{"compound": "In6As4SbP", "space_group": "No. 156", "system": "2 + 2 superlattice", "method": "DFT-PBEsol", "formation energy per atom [eV atom⁻¹]": -0.2}
{"compound": "Cs2SnBr3Cl3", "space_group": "R3m", "system": "1 + 1 superlattice", "method": "MS2", "conduction-band effective mass [m_e]": 0.51}
{"compound": "ordered NiSi0.25Ge0.75", "space_group": "No. 6", "method": "DFT-PBE", "average DOS within approximately ±0.4 eV of the Fermi level [states/eV per atom]": 0.323}
{"compound": "WSeTe", "system": "2D sheet", "method": "HSE06@PBE", "theoretical direct band gap [eV]": 2.098}
{"compound": "ZrWSSe3", "space_group": "P-3m1", "system": "2 + 2 superlattice", "method": "GFN1-xTB (tight binding)", "remark": "doubtful: it relaxed to a cell whose proportions differ from the given one's by over 8%", "average DOS within approximately ±0.4 eV of the Fermi level [states/eV per atom]": 0.372}
{"compound": "GaAlIn4As4Sb2", "space_group": "No. 156", "system": "2 + 2 superlattice", "method": "DFT-PBEsol", "D_calc [g/cc]": 5.355, "mean NN distance [angstrom]": 2.577, "unit-cell parameter a [angstrom]": 4.323, "cell parameter along the c axis [angstrom]": 42.12, "average nearest-neighbor distance around Al (CN = 4) [angstrom]": 2.601, "average nearest-neighbor distance around Ga (CN = 4) [angstrom]": 2.598}
{"compound": "TiHfLaKO6", "space_group": "No. 6", "system": "1 + 1 superlattice", "method": "GW (G₀W₀@PBE)", "theoretical energy band gap [eV]": 4.1}
{"compound": "Al2LaBaSi2", "space_group": "No. 183", "system": "1 + 1 superlattice", "method": "DFT-PBEsol", "average DOS within approximately ±0.4 eV of the Fermi level [states/eV per atom]": 0.551}
{"compound": "ordered HgTe0.25S0.25Se0.5", "space_group": "No. 156", "system": "1 + 1 superlattice", "method": "Stillinger-Weber (force field)", "elastic modulus C44 [GPa]": 16.50, "Hill-averaged Poisson ratio": 0.348, "isotropic aggregate VP [km/s]": 3.013, "transverse acoustic velocity vT in polycrystalline form [km/s]": 1.455, "θD from elastic constants [K]": 159.3}
{"compound": "MoWO6", "space_group": "R-3m", "system": "2 + 2 superlattice", "method": "revPBE", "formation energy per atom [eV atom⁻¹]": -2.0}
{"compound": "CdMgZn2Se4", "space_group": "P3m1", "method": "DFT-PBEsol", "formation energy per atom [eV atom⁻¹]": -0.8}
{"compound": "ordered CsCaBr1.5Cl1.5", "space_group": "No. 164", "system": "2 + 2 superlattice", "method": "DFT-PBE", "cell volume per atom [Å^3/atom]": 38}
{"compound": "AlInGa2N2As2", "space_group": "Pmm2", "system": "1 + 1 superlattice", "method": "SCAN", "average DOS within approximately ±0.4 eV of the Fermi level [states/eV per atom]": 0.108}
{"compound": "InTe (indium(II) telluride)", "system": "2D sheet, two layers, turned 180°, Te over Te", "method": "PBEsol+D3", "bilayer binding energy [J/m2]": 0.170}
{"compound": "W2Ti2CN", "space_group": "No. 44", "method": "revTPSS", "theoretical energy band gap [eV]": 0.0}
{"compound": "Zn4ThLa", "space_group": "No. 51", "system": "2 + 2 superlattice", "method": "r2SCAN+SOC", "remark": "doubtful: it includes the strain energy of another functional's geometry", "formation energy per atom [eV atom⁻¹]": -0.3}
{"compound": "LuLa3", "space_group": "No. 44", "method": "DFT-r2SCAN", "average DOS within approximately ±0.4 eV of the Fermi level [states/eV per atom]": 1.541}
{"compound": "SnPbSSe", "space_group": "No. 123", "method": "rev-vdW-DF2", "cell volume per atom [Å^3/atom]": 28}
{"compound": "ordered PbSi0.5Ge0.5C2", "space_group": "No. 156", "system": "1 + 1 superlattice", "method": "PBE+D3(BJ)", "conduction-band effective mass [m_e]": 0.07}
{"compound": "GaAs (gallium monoarsenide)", "method": "DFT-PBE", "empirically estimated Vickers hardness [GPa]": 6.149, "isotropic aggregate VP [km/s]": 4.769, "transverse acoustic velocity vT in polycrystalline form [km/s]": 2.835, "θD from elastic constants [K]": 325.3, "experiment": "Knoop hardness = 750 kgf/mm², or 7.35 GPa (300 K), longitudinal speed of sound = 5.2 km/s (cubic), transverse speed of sound = 3.35 km/s (single crystal, 300 K, piezoelectrically active shear mode), Debye temperature = 344 K (0 K)"}
{"compound": "InTaSeS", "space_group": "No. 25", "system": "3 + 3 superlattice", "method": "MACE-MPA-0 (machine-learned potential)", "cell volume per atom [Å^3/atom]": 23}
{"compound": "rhombohedral AlBiO3", "space_group": "No. 161", "method": "HSE03", "theoretical energy band gap [eV]": 3.7}
{"compound": "ordered In0.5Al0.5N", "space_group": "No. 156", "method": "DFT (LDA)", "D_calc [g/cc]": 5.582, "mean NN distance [angstrom]": 1.940, "unit-cell parameter a [angstrom]": 3.283, "cell parameter along the c axis [angstrom]": 5.412, "average nearest-neighbor distance around In (CN = 4) [angstrom]": 2.100}
{"compound": "TaSe2", "system": "sheet, two layers, parallel, Se over Se", "method": "DFT-PBEsol", "average DOS within approximately ±0.2 eV of the Fermi level [states/eV per atom]": 0.792}
{"compound": "ordered Zr0.5Ti0.5TaSi1.5Ge0.5", "space_group": "No. 6", "system": "1 + 1 superlattice", "method": "rev-vdW-DF2", "average DOS within approximately ±0.4 eV of the Fermi level [states/eV per atom]": 0.551}
{"compound": "TaYGe2", "space_group": "No. 26", "method": "DFT (LDA)", "average DOS within approximately ±0.4 eV of the Fermi level [states/eV per atom]": 0.387}
{"compound": "V2MoHfO8", "space_group": "No. 21", "system": "1 + 1 superlattice", "method": "PET-OMat-S (machine-learned potential)", "cell volume per atom [Å^3/atom]": 13}
{"compound": "In2GaN3", "space_group": "P3m1", "method": "DFT-PBEsol", "cell volume per atom [Å^3/atom]": 14}
{"compound": "ordered Ba0.5Sr0.5Cd2As2", "space_group": "No. 164", "system": "1 + 1 superlattice", "method": "DFT (LDA)", "remark": "doubtful: it includes the strain energy of another functional's geometry", "formation energy per atom [eV atom⁻¹]": -0.7}
{"compound": "ordered LaAl0.5Ga0.5O3", "space_group": "No. 123", "system": "1 + 1 superlattice", "method": "DFT-PBEsol", "formation energy per atom [eV atom⁻¹]": -3.1}
{"compound": "LaSiGe", "space_group": "P2/c", "system": "2 + 2 superlattice", "method": "DFT-PBE", "formation energy per atom [eV atom⁻¹]": -0.7}
{"compound": "MoSeTe", "system": "sheet, two layers, turned 180°, Se over Te", "method": "PBE+D3(BJ)", "remark": "doubtful", "ionization potential [eV]": 4.2}